crystal & space group & case & method & result & measured \\
\hline
Ag2GeO3 & P212121 & - & DFT (r2SCAN) & density 6.50 g/cm³; energy above competing phases 15 meV/atom; cohesive energy 4.00 eV/atom & - \\
Co2PdPt & P4/mmm & - & DFT (r2SCAN) & density 13.04 g/cm³; energy above competing phases 42 meV/atom; cohesive energy 4.84 eV/atom; states at Fermi level 0.68 per eV per atom & - \\
PdAu10ZnTl6As4P8 & Pm & - & DFT-LDA & density 10.35 g/cm³; energy above competing phases 86 meV/atom; states at Fermi level 0.28 per eV per atom & - \\
Li5MgNbP4 & Pmmn & - & DFT (r2SCAN) & density 2.25 g/cm³; energy above competing phases 70 meV/atom; cohesive energy 3.47 eV/atom & - \\
GdBeAlO4 & Pnma & - & DFT (r2SCAN) & density 5.70 g/cm³; energy above competing phases 83 meV/atom; cohesive energy 6.58 eV/atom & - \\
LaTi2Bi2O2 & P4/nmm & - & r²SCAN+rVV10 & density 7.81 g/cm³; energy above competing phases 87 meV/atom; cohesive energy 5.48 eV/atom; states at Fermi level 0.31 per eV per atom & - \\
Pt5Si4 & P21/m & - & DFT (r2SCAN) & density 13.11 g/cm³; energy above competing phases 19 meV/atom; cohesive energy 5.93 eV/atom; states at Fermi level 0.26 per eV per atom & - \\
MgScReN4 & Pnma & - & DFT (r2SCAN) & density 5.82 g/cm³; cohesive energy 5.60 eV/atom & - \\
Pd8Zn4Al4H & P4mm & non-spin-polarized & DFT (r2SCAN) & density 8.87 g/cm³; cohesive energy 3.89 eV/atom; states at Fermi level 0.343 per eV per atom & - \\
ErNi4P2 & P42/mnm & - & DFT (r2SCAN) & density 8.78 g/cm³; energy above competing phases -1 meV/atom; states at Fermi level 0.69 per eV per atom & - \\
Hg10CdRuSe4S8 & P1 & non-spin-polarized & r²SCAN+rVV10 & density 7.46 g/cm³; cohesive energy 2.31 eV/atom; states at Fermi level 0.064 per eV per atom & - \\
Li2Si4O9 & P-1 & - & DFT (r2SCAN) & density 2.43 g/cm³; energy above competing phases 25 meV/atom; cohesive energy 6.04 eV/atom & - \\
SrAl2Te4 & I422 & - & r²SCAN+rVV10 & density 4.66 g/cm³; energy above competing phases 13 meV/atom; cohesive energy 3.75 eV/atom & - \\
Cs4Hg2Br3 & P4/mmm & - & r²SCAN+rVV10 & density 5.55 g/cm³; energy above competing phases 41 meV/atom; cohesive energy 2.43 eV/atom; states at Fermi level 0.16 per eV per atom & - \\
TiO2 & C2/m & - & r²SCAN+U & density 3.77 g/cm³; energy above competing phases 18 meV/atom & TiO2 (rutile, P42/mnm): density 4.25 g/cm³ \\
PbSnP4N8 & Pc & - & r²SCAN+rVV10 & density 5.17 g/cm³; energy above competing phases -2 meV/atom; cohesive energy 4.74 eV/atom & - \\